Calculated properties

Zn4SSe3 (space group P3m1, trigonal); PET-MAD-S 1.6 (machine-learned potential); formation enthalpy -0.90 eV/atom
K2TaNbO6 (space group Pmm2, orthorhombic); SevenNet-0 (machine-learned potential); formation enthalpy -2.59 eV/atom
zinc-blende SiGe; DFT-PBE; formation enthalpy 0.03 eV/atom
SrCa2Cu3O6 (space group Cmmm, orthorhombic); DFT-PBEsol (remark: doubtful: it includes the strain energy of another functional's geometry); formation enthalpy -1.85 eV/atom